DFT results

| Crystal | Symmetry | Method | Result |
|---|---|---|---|
| ordered GaSb0.125As0.875 | F-43m, #216 | r2SCAN meta-GGA | temperature coefficient of the conduction band edge at room temperature (fixed lattice) -0.08 meV/K; fixed-lattice zero-point renormalisation of the conduction band edge -11 meV; electron–phonon renormalisation of the conduction band minimum at room temperature with fixed lattice parameters -29 meV |
| chalcopyrite BeGeAs2 | - | r2SCAN meta-GGA | slope of the VB edge energy vs. temperature at room temperature in a fixed cell 0.12 meV/K; VBM ZPR (fixed lattice) 26 meV; valence band edge shift at room temperature (fixed lattice) 48 meV |
| AgIn3P2Se2 | P-4m2 | r2SCAN meta-GGA | slope of the VB edge energy vs. temperature at room temperature in a fixed cell -0.05 meV/K; VBM ZPR (fixed lattice) 18 meV; valence band edge shift at room temperature (fixed lattice) -3 meV |
| CsMgAs | P4/nmm, #129 | r2SCAN meta-GGA | slope of the VB edge energy vs. temperature at room temperature in a fixed cell 0.22 meV/K; VBM ZPR (fixed lattice) 49 meV; valence band edge shift at room temperature (fixed lattice) 92 meV |
| B4 MgSe | - | r2SCAN meta-GGA | temperature coefficient of the conduction band edge at room temperature (fixed lattice) -0.38 meV/K; fixed-lattice zero-point renormalisation of the conduction band edge -56 meV; electron–phonon renormalisation of the conduction band minimum at room temperature with fixed lattice parameters -140 meV |
| CdIn2SiAs4 | I-42m, #121 | r2SCAN meta-GGA | temperature coefficient of the conduction band edge at room temperature (fixed lattice) -0.07 meV/K; fixed-lattice zero-point renormalisation of the conduction band edge -11 meV; electron–phonon renormalisation of the conduction band minimum at room temperature with fixed lattice parameters -26 meV |
| Mg6TiO8 | Fm-3m, #225 | r2SCAN meta-GGA | temperature coefficient of the conduction band edge at room temperature (fixed lattice) -0.30 meV/K; fixed-lattice zero-point renormalisation of the conduction band edge -473 meV; electron–phonon renormalisation of the conduction band minimum at room temperature with fixed lattice parameters -501 meV |
| MgZn7O8 | Cm | r2SCAN meta-GGA | temperature coefficient of the conduction band edge at room temperature (fixed lattice) -0.16 meV/K; fixed-lattice zero-point renormalisation of the conduction band edge -90 meV; electron–phonon renormalisation of the conduction band minimum at room temperature with fixed lattice parameters -116 meV |
| Hf2TiO6 | P42/mnm, #136 | r2SCAN meta-GGA | temperature coefficient of the conduction band edge at room temperature (fixed lattice) -0.10 meV/K; fixed-lattice zero-point renormalisation of the conduction band edge -341 meV; electron–phonon renormalisation of the conduction band minimum at room temperature with fixed lattice parameters -348 meV |
| GeS2 | I-42d | r2SCAN meta-GGA | slope of the VB edge energy vs. temperature at room temperature in a fixed cell 0.34 meV/K; VBM ZPR (fixed lattice) 73 meV; valence band edge shift at room temperature (fixed lattice) 142 meV |
| SrTaSbO6 | P-31c | r2SCAN meta-GGA | slope of the VB edge energy vs. temperature at room temperature in a fixed cell 0.61 meV/K; VBM ZPR (fixed lattice) 357 meV; valence band edge shift at room temperature (fixed lattice) 471 meV |
| AgCu2PS4 | Pmn21, #31 | r2SCAN meta-GGA | temperature coefficient of the conduction band edge at room temperature (fixed lattice) -0.30 meV/K; fixed-lattice zero-point renormalisation of the conduction band edge -77 meV; electron–phonon renormalisation of the conduction band minimum at room temperature with fixed lattice parameters -128 meV |
| cristobalite-like GeSe2 | I-42d, #122 | r2SCAN meta-GGA | slope of the VB edge energy vs. temperature at room temperature in a fixed cell 0.25 meV/K; VBM ZPR (fixed lattice) 36 meV; valence band edge shift at room temperature (fixed lattice) 93 meV |
| Ruddlesden-Popper Ba2ZrO4 | I4/mmm | r2SCAN meta-GGA | slope of the VB edge energy vs. temperature at room temperature in a fixed cell 0.35 meV/K; VBM ZPR (fixed lattice) 286 meV; valence band edge shift at room temperature (fixed lattice) 337 meV |
| trirutile ZnTa2O6 | - | r2SCAN meta-GGA | temperature coefficient of the conduction band edge at room temperature (fixed lattice) -0.13 meV/K; fixed-lattice zero-point renormalisation of the conduction band edge -222 meV; electron–phonon renormalisation of the conduction band minimum at room temperature with fixed lattice parameters -216 meV |
| ordered GaSb0.5As0.5 | I-42d, #122 | r2SCAN meta-GGA | slope of the VB edge energy vs. temperature at room temperature in a fixed cell 0.12 meV/K; VBM ZPR (fixed lattice) 15 meV; valence band edge shift at room temperature (fixed lattice) 41 meV |
| BaYCuTe3 | Cmcm | r2SCAN meta-GGA | slope of the VB edge energy vs. temperature at room temperature in a fixed cell 0.04 meV/K; VBM ZPR (fixed lattice) 20 meV; valence band edge shift at room temperature (fixed lattice) 27 meV |
| scheelite-type BaWO4 | I41/a, #88 | r2SCAN meta-GGA | slope of the VB edge energy vs. temperature at room temperature in a fixed cell 0.76 meV/K; VBM ZPR (fixed lattice) 302 meV; valence band edge shift at room temperature (fixed lattice) 457 meV |
| ottemannite Sn2S3 | - | r2SCAN meta-GGA | temperature coefficient of the conduction band edge at room temperature (fixed lattice) -0.31 meV/K; fixed-lattice zero-point renormalisation of the conduction band edge -79 meV; electron–phonon renormalisation of the conduction band minimum at room temperature with fixed lattice parameters -138 meV |
| ordered CuIn0.5Ga0.5S2 | I-4, #82 | r2SCAN meta-GGA | slope of the VB edge energy vs. temperature at room temperature in a fixed cell 0.00 meV/K; VBM ZPR (fixed lattice) 20 meV; valence band edge shift at room temperature (fixed lattice) 15 meV |
| MgZn2N2 | P-3m1, #164 | r2SCAN meta-GGA | temperature coefficient of the conduction band edge at room temperature (fixed lattice) -0.11 meV/K; fixed-lattice zero-point renormalisation of the conduction band edge -58 meV; electron–phonon renormalisation of the conduction band minimum at room temperature with fixed lattice parameters -73 meV |
| half-Heusler TiCoSb | - | r2SCAN meta-GGA | slope of the VB edge energy vs. temperature at room temperature in a fixed cell 0.17 meV/K; VBM ZPR (fixed lattice) 36 meV; valence band edge shift at room temperature (fixed lattice) 66 meV |
| CdSO4 | Cmcm, #63 | r2SCAN meta-GGA | slope of the VB edge energy vs. temperature at room temperature in a fixed cell 0.55 meV/K; VBM ZPR (fixed lattice) 295 meV; valence band edge shift at room temperature (fixed lattice) 400 meV |
| hexagonal CdTe | - | r2SCAN meta-GGA | slope of the VB edge energy vs. temperature at room temperature in a fixed cell 0.19 meV/K; VBM ZPR (fixed lattice) 21 meV; valence band edge shift at room temperature (fixed lattice) 67 meV |